Calculated properties

| formula | symmetry | system | method | remark | result |
|---|---|---|---|---|---|
| interstitially incorporated W in amorphous HfO2 | - | in charge state +5, EF = (E_VBM + E_CBM)/2, averaged over the most favourable site per cell | r2SCAN+rVV10 on r2SCAN geometries | not checked against measurements; a learned potential made the glass | solution energy with respect to elemental bulk W 1.11 eV; solution energy with a gas-phase W atom as reference -7.24 eV |
| an extra W atom in amorphous GeS2 | - | charge +4, Fermi level at mid-gap, mean over cells' lowest sites | DD-PBE0 on r2SCAN geometries | not checked against measurements; a learned potential made the glass; the guest binds to a flaw of the glass in some cells | solution energy with a gas-phase W atom as reference -3.17 eV |
| trimolybdenum silicide | Pm-3n | rhenium at the silicon position | optB86b-vdW on r2SCAN geometries | not checked against measurements | heat of solution of rhenium (references: bulk Re and bulk Si) 1.91 eV |
| Ni2Al3 | P-3m1 | copper at the aluminum position, most stable of the symmetry-inequivalent sites | r²SCAN | not checked against measurements | heat of solution of copper (references: bulk Cu and bulk Al) 1.43 eV |
| pentatitanium trisilicide | P6_3/mcm | potassium at the silicon position | optB86b-vdW on r2SCAN geometries | not checked against measurements | heat of solution of potassium (references: bulk K and bulk Si) 7.69 eV |
| iridium oxide | P4_2/mnm | manganese at the oxygen position, chemical potentials bounded by the elemental phases or spontaneous vacancy formation, competing compounds not considered | RPBE on r2SCAN geometries | not checked against measurements | defect formation energy of dissolved Mn, Ir-rich chemical potentials, bulk Mn reference 2.62 eV; defect formation energy of dissolved Mn, O-rich chemical potentials, bulk Mn reference 3.53 eV |
| single Pt impurity in carbon-doped silicon oxide (SiCOH) with 25% CH2 bridging | - | in charge state -1, EF = (E_VBM + E_CBM)/2, averaged over the most favourable site per cell | HSE06 on r2SCAN geometries | not checked against measurements; the glass is a bond-switching model | solution energy with a gas-phase Pt atom as reference -0.67 eV |
| densified a-SiO2 with one extra Ni atom | - | in charge state +1, EF = (E_VBM + E_CBM)/2, averaged over the most favourable site per cell | r2SCAN+rVV10 on r2SCAN geometries | not checked against measurements; the glass is a bond-switching model | solution energy with respect to elemental bulk Ni 2.31 eV; solution energy with a gas-phase Ni atom as reference -2.54 eV |
| an extra Ir atom in amorphous Sc2O3 | - | charge +1, Fermi level at mid-gap, mean over cells' lowest sites | PBEsol on r2SCAN geometries | not checked against measurements; a learned potential made the glass | solution energy with respect to elemental bulk Ir 2.60 eV; solution energy with a gas-phase Ir atom as reference -5.78 eV |
| CaMgSi2O6 in the amorphous state | - | one H2 molecule, deepest energy well in a single cell, centered 2.56 Å from the closest atom of the undisturbed matrix, with a closest contact of 2.37 Å between H and O | PBE0-D3(BJ) on r2SCAN+rVV10 geometries | not checked against measurements; a learned potential made the glass | incorporation energy E_inc (free-gas reference, negative means bound) -0.06 eV |
| interstitially incorporated Ir in amorphous GeSe | - | in charge state +1, EF = (E_VBM + E_CBM)/2, averaged over the most favourable site per cell | r²SCAN | not checked against measurements; a learned potential made the glass | solution energy with respect to elemental bulk Ir -0.70 eV; solution energy with a gas-phase Ir atom as reference -7.80 eV |
| dimolybdenum nitride | I4_1/amd | vanadium at the molybdenum position | optB86b-vdW on r2SCAN geometries | not checked against measurements; the host's order may not be its lowest; the perfect host can distort, which makes this less sure | heat of solution of vanadium (references: bulk V and bulk Mo) -1.06 eV |